DFT results

| compound | space group | case | method | remark | refraction index | birefringence δ | experimental value |
|---|---|---|---|---|---|---|---|
| BiCu3O2(SeO3)2Cl | Pmmn | on the r2SCAN+rVV10 structure | r²SCAN+rVV10 with independent particles and HSE06's gap, at 589 nm | - | 2.06 | 0.0776 | - |
| zinc-blende ZnSe | F-43m | - | DFT-LDA | of the electrons alone, at long wavelengths | 2.74 | 0.000 | refractive index = 2.44 (at 2300 nm) |
| orthorhombic KVO3 | Pbcm | - | DFT-LDA | of the electrons alone, at long wavelengths | 1.89 | 0.142 | refractive index = 1.901 (at 589 nm, greatest principal value), size of the birefringence = 0.142 |
| wurtzite CdSe | P63mc | - | r2SCAN meta-GGA | of the electrons alone, at long wavelengths | 2.53 | 0.0158 | refractive index = 2.64, size of the birefringence = 0.019 (single crystal, positive uniaxial) |
| orthorhombic GeSe | - | using the r2SCAN-rVV10 relaxed structure | HSE06 hybrid DFT | on the structure from r²SCAN+rVV10, of the electrons alone, at long wavelengths | 3.50 | 0.202 | refractive index = 4.25 (at 589 nm) |
| bismuthinite (Bi2S3) | Pnma | using the r2SCAN-rVV10 relaxed structure | DFT (PBEsol) | on the structure from r²SCAN+rVV10, of the electrons alone, at long wavelengths | 3.74 | 0.557 | - |
| orthorhombic BaTm2CuO5 | Pnma | - | PBE0 | of the electrons alone, at long wavelengths | 2.04 | 0.0507 | - |
| NdAlO3 perovskite | R-3c | - | HSE06 hybrid DFT | of the electrons alone, at long wavelengths | 2.02 | 0.0272 | - |